Computed values

InGaZnO4 (R3m) with Y on 25% of the Zn sites (3.1×10²¹ cm⁻³), crystal with Ga and Zn in separate layers, periodic array of neutral dopants, at the undoped r2SCAN lattice, no spin-orbit coupling | HSE06 on r2SCAN geometries (remark: not checked against measurements) | EF relative to the CB edge (undoped host, rigid bands, equal number of added electrons): 2.006 eV | density of states at EF with the host bands unperturbed and EF shifted to give the same electron concentration: 3.2e+21 per eV per cm³
F-43m InP host with selenium incorporated at 1.56% of the phosphorus lattice positions (3.1×10²⁰ cm⁻³), neutral dopants in a periodic supercell, lattice constants fixed at the undoped r2SCAN+rVV10 values, without SOC | r²SCAN (remark: not checked against measurements) | EF relative to the CB edge (undoped host, rigid bands, equal number of added electrons): 0.819 eV | density of states at EF with the host bands unperturbed and EF shifted to give the same electron concentration: 2.4e+21 per eV per cm³
InGaZnO4 (space group R3m) doped with 1.4×10²¹ cm⁻³ W on 11.1% of the Zn sites, host crystal with unmixed Ga and Zn layers at its undoped r2SCAN lattice constants, regularly spaced neutral dopants on sites with mirror symmetry only, without spin-orbit effects | TASK on r2SCAN geometries (remark: not checked against measurements) | electron Fermi energy referenced to the conduction band edge: 1.758 eV
rhombohedral (R3m) InGaZnO4 in which 6.25% of the Ga is replaced by Nb ([Nb] = 7.7×10²⁰ cm⁻³), host crystal with unmixed Ga and Zn layers at its undoped r2SCAN lattice constants, regularly spaced neutral dopants on sites with mirror symmetry only, without spin-orbit effects | r²SCAN (remark: not checked against measurements; another form is close in energy, and other methods may prefer it) | penetration of the Fermi level into the conduction band of the impurity-free host with as many electrons in a uniform positive background: 1.003 eV
heavily fluorine-doped ZnO (P63mc, 2.78% of the oxygen replaced, 1.2×10²¹ dopant atoms/cm³), periodic dopants in charge state q = 0, undoped lattice parameters from r2SCAN, w/o SOC | LAK on r2SCAN geometries (remark: not checked against measurements) | EF relative to the CB edge (undoped host, rigid bands, equal number of added electrons): 1.181 eV | density of states at EF with the host bands unperturbed and EF shifted to give the same electron concentration: 2e+21 per eV per cm³
β-Ga2O3 (C2/m) with I on 2.78% of the O sites (1.6×10²¹ cm⁻³), periodic array of neutral dopants, site beside 3 Ga (1 of them tetrahedral), at the undoped r2SCAN lattice, no spin-orbit coupling | r²SCAN (remark: not checked against measurements; forms that distort the whole host were lower; the Fermi level is uncertain) | electron Fermi energy referenced to the conduction band edge: 1.366 eV
GaAs (F-43m) with Sn on 3.12% of the Ga sites (6.9×10²⁰ cm⁻³), periodic array of neutral dopants, at the undoped r2SCAN lattice, no spin-orbit coupling | LAK on r2SCAN geometries (remark: not checked against measurements; the sampled k-points may miss some valleys) | penetration of the Fermi level into the conduction band of the impurity-free host with as many electrons in a uniform positive background: 0.592 eV
Ge-doped β-Ga2O3 (C2/m, 4.17% of Ga sites substituted, 1.6×10²¹ cm⁻³), neutral impurity under periodic boundary conditions, site surrounded by 4 O, site-symmetry group m (Cs), cell held at the undoped r2SCAN lattice, without spin-orbit coupling | r²SCAN (remark: not checked against measurements; another form is close in energy, and other methods may prefer it) | EF relative to the CB edge (undoped host, rigid bands, equal number of added electrons): 1.358 eV | density of states at EF with the host bands unperturbed and EF shifted to give the same electron concentration: 2.3e+21 per eV per cm³